Calculated properties

DD-PBE0 on HSE06 geometries run on gallium(III) nitride, Mn substituting for Ga adjacent to Mg substituting for Ga, charge -1, spin 2, about Cs symmetry, nucleus: Mn with 4 N at 1.89 to 2.02 Å, part of the defect and with the most spin (remark: transition-metal guests' couplings missed their lab check; the orbital term is left out, and may be large) finished: ⁵⁵Mn Fermi contact parameter = -98.1 MHz, A_aniso(⁵⁵Mn) (A∥ = A_iso + 2A_aniso) = -21.6 MHz